DFT results

Zr3S4Se2 (space group No. 12) | rVV10 (remark: without LO-TO splitting) | highest Γ-point phonon frequency: 304 cm⁻¹
ScNiC2 (space group No. 38) | HSE | calculated band-gap energy: 0.00 eV
CdZn2STe2 (space group No. 119), -3% axial strain in the [001] direction | HSE | average strain perpendicular to the loading direction: 1.149 %
InGa3Se4Te2 (space group No. 8) | PET-MAD-S 1.6+D3(BJ) (machine-learned potential) | formation energy from the elements: -0.58 eV per atom
Pd2CuSn4 (space group R-3m), at 1 GPa | HISS | calculated band-gap energy: 0.00 eV
Mg4PdAl (space group No. 97) | PET-OMAD-S (machine-learned potential) | frequency of the lowest Γ-point optical mode (negative values denote imaginary frequencies): 112.2 cm⁻¹
yuanjiangite (AuSn), +3% axial strain in the [1-100] direction | HISS (remark: doubtful: the k-mesh, or the interpolation on it, may be too coarse; without LO-TO splitting) | highest Γ-point phonon frequency: 159 cm⁻¹
Mg2SnS3O (space group No. 8), under +5.4% shear between [001] and [010] | HSE | calculated min. direct gap: 1.333 eV | energy relative to the unstrained structure: 4.115 meV atom⁻¹ | shear stress σ_s: 1.141 GPa
Mg5Y3 (space group No. 139) | PET-OMAD-S (machine-learned potential) | elastic stiffness constant C44: 37.09 GPa | polycrystalline Poisson's ratio ν (Hill average): 0.292 | polycrystalline longitudinal sound velocity: 4.509 km s⁻¹ | v_t (polycrystal): 2.444 km s⁻¹ | Debye temperature from elastic wave velocities: 276.4 K
LaCoSb2 (space group No. 129) | r2SCAN+rVV10 | DOS within ~0.2 eV of E_F: 0.536 states/eV per atom | spin polarisation near the Fermi level: -27.31 % | largest local spin magnetic moment μ_spin: 1.303 Bohr magnetons
Lu2Sn2O7 (space group Fd-3m) | r2SCAN+D3(BJ)-ATM | static k value: 20.1
TaIr7 (space group Fm-3m) | GGA-PBEsol | polycrystalline Poisson's ratio ν (Hill average): 0.246 | polycrystalline longitudinal sound velocity: 5.500 km s⁻¹ | v_t (polycrystal): 3.190 km s⁻¹ | Debye temperature from elastic wave velocities: 433.7 K
CaYIr4 (space group No. 216) | PET-OMAD-S (machine-learned potential) | formation energy from the elements: -0.61 eV per atom
AgIn2PSe2 (space group I-4m2), +1% biaxial strain in the (001) plane | PET-MAD-S 1.6 (machine-learned potential) | energy relative to the unstrained structure: 0.890 meV atom⁻¹ | mean in-plane stress σ_∥ (positive = tensile): 0.519 GPa
LaRhZnGe2 (space group I-4m2) | r²SCAN | bulk resistivity at room temperature: 56.2 micro-ohm cm
In2Ga2AlAs5 (space group No. 44) | PET-OMAD-S (machine-learned potential) | bulk modulus K: 59 GPa